the reaction Zn(C2H5)* + RhF6* → Zn(C2H5)F* + RhF5* on Rh(111); rev-vdW-DF2 (remark: the saddle is only one stage's, and another may be higher; DFT didn't follow the whole path); stretched Rh-F bond length in the TS geometry (bond breaking) 2.47 Å; TS Zn···F distance (bond formation) 2.01 Å; imaginary frequency of the transition state (magnitude, rigid slab) 99 cm⁻¹; transition-state net Bader charge of the adsorbate -1.07 e; ZPE(TS) − ZPE(reactant state) -0.04 eV
surface step RhF* -> Rh* + F* on MnP-type RhSi (011), Si-terminated, in the b < a < c axis setting; rev-vdW-DF2; stretched Rh-F bond length in the TS geometry (bond breaking) 2.80 Å; imaginary frequency of the transition state (magnitude, rigid slab) 44 cm⁻¹; transition-state net Bader charge of the adsorbate -1.28 e; ZPE(TS) − ZPE(reactant state) 0.00 eV
loss of one F atom from adsorbed RhF₃ to the Al/Rh-terminated RhAl(110) surface, leaving RhF₂* and F*; rev-vdW-DF2; stretched Rh-F bond length in the TS geometry (bond breaking) 2.15 Å; imaginary frequency of the transition state (magnitude, rigid slab) 60 cm⁻¹; transition-state net Bader charge of the adsorbate -1.65 e; ZPE(TS) − ZPE(reactant state) -0.03 eV